DFT results

CdSnAs2(110) (I-42d)/CdS(110) (F-43m) interface
functional: r2SCAN+rVV10
remark: not checked against measurements
VBO (CdSnAs2 relative to CdS): 1.14 eV
CBO (CdSnAs2 relative to CdS): -0.37 eV

SrZrO3(100) (Pm-3m)/Ag2BaGeS4(001) (I-42m) interface
functional: r2SCAN+rVV10 with HSE06 band edges
VBO (SrZrO3 relative to Ag2BaGeS4): -2.53 eV
CBO (SrZrO3 relative to Ag2BaGeS4): 0.69 eV